First-principles data

We ran ωB97M-V/SMD//B3LYP-D4 on the third transition state in the aqueous cleavage of the Si-Ge bond of SiH2(OH)-GeH3 (a cluster model of SiGe) by F⁻ with NH4⁺ (3 further explicit waters, etchant at 1 mol/L, its parts already together, associative path; at this point: H transfer) and found that its intrinsic atomic orbital (IAO) charge on the Si center is 1.43 e and its IAO charge on the leaving Ge is -0.15 e. We ran ωB97M-V/SMD//B3LYP-D4 on the second intermediate in the aqueous cleavage of the Si-Si bond of SiH(OH)2-SiH3 (a cluster model of silicon) by F⁻ with NH4⁺ (3 further explicit waters, etchant at 1 mol/L, its parts already together, associative path; at this point: with the bond broken and a new group on the center) and found that its intrinsic atomic orbital (IAO) charge on the Si center is 1.73 e, its IAO charge on the leaving Si is -0.26 e and its WBI of the newly formed Si–F bond is 0.61.